Within rSCAN, BaLuCuNiO5 [P4mm] is found to have a density of states within about 0.2 eV of the Fermi energy of 0.411 states/eV per atom.
rhombohedral Cu3AgAl4O8 [R-3m, No. 166] was studied in r2SCAN+D4, where its enthalpy of formation equals -2.3 eV atom⁻¹.
monoclinic Zr5NbC5 [C2/m, No. 12] (+1.5% uniaxial strain along [001]) was studied in HSEsol, where its density of states within about 0.4 eV of the Fermi energy equals 0.254 states/eV per atom, its E(ε) − E(0) equals 3.540 meV/atom and its axial stress under uniaxial loading (tensile positive) equals 5.667 GPa.
Within HSE06, monoclinic TaRh [P21/m, No. 11] is found to have a density of states within about 0.2 eV of the Fermi energy of 0.505 states/eV per atom, an average electron speed at the Fermi level of 5.922 10⁵ m/s and a total energy with respect to the Pmma structure of -27.19 meV/atom.
tetragonal Ca2MgNi4In3 [P-4m2, No. 115] was studied in r²SCAN, where its mean atomic volume equals 20 A^3/atom.
cubic PuNi3 [Pm-3m, No. 221] was studied in SevenNet-l3i5 (machine-learned potential), where its VRH shear modulus G equals 46.77 GPa, its VRH-averaged elastic modulus E equals 127.2 GPa, its C11 equals 202.4 GPa, its C12 equals 125.9 GPa, its C44 equals 53.48 GPa and its Poisson's ratio (Voigt–Reuss–Hill average) equals 0.360.
Within PBEsol, triclinic Ba2Zn2Se3S [P1, No. 1] is found to have a mean atomic volume of 33 A^3/atom.
Ti4Co2AgIn4 [P2/m] (-1.2% biaxial strain in the (001) plane) was studied in r²SCAN (remark: doubtful: the average over energy may be far from the value at the Fermi level itself, and can even change the other way), where its density of states within about 0.4 eV of the Fermi energy equals 0.658 states/eV per atom.
Within LDA, Sn3VS2Se6 [P3m1] is found to have a net magnetic moment μ of 0.1 μB per atom.
Zr3VO [Cmcm] (spins alternating (001) planes) was studied in LDA (remark: doubtful: it includes the strain energy of another functional's geometry), where its ΔE with respect to the FM-initialized state equals 13.55 meV per V atom.
rhombohedral Mo2RuCo3 [R-3m, No. 166] was studied in PBEsol, where its reflectivity at 589 nm equals 68.22 %, its index of refraction n for 589 nm light equals 3.289, its imaginary refractive index (589 nm) equals 4.796, its index of refraction n for 193 nm light equals 0.810 and its imaginary refractive index (193 nm) equals 2.631.
tetragonal Sc5Mn4Pd [P4/mmm, No. 123] was studied in r²SCAN, where its density of states within about 0.2 eV of the Fermi energy equals 1.055 states/eV per atom, its near-E_F spin polarization equals -36.95 % and its maximum atom-resolved spin moment equals 3.879 Bohr magnetons.
Within PBEsol+D3, rhombohedral Cd4Mg3S2Se5 [R3m, No. 160] (remark: doubtful: it includes the strain energy of another functional's geometry) is found to have an enthalpy of formation of -1.0 eV atom⁻¹.
YBi [Pm-3m] was studied in PET-OMat-S (machine-learned potential) (remark: without LO-TO splitting), where its highest-frequency Γ mode without LO–TO splitting equals 92 cm^-1.
Within HLE16, monoclinic BaSrGeS4 [P21/m, No. 11] (-0.8% uniaxial strain along [100]) is found to have a calculated energy gap of 3.1 eV.
cubic Au2CuBi [Fm-3m, No. 225] was studied in PBEsol+D3, where its density of states within about 0.2 eV of the Fermi energy equals 0.497 states/eV per atom and its average electron speed at the Fermi level equals 8.269 10⁵ m/s.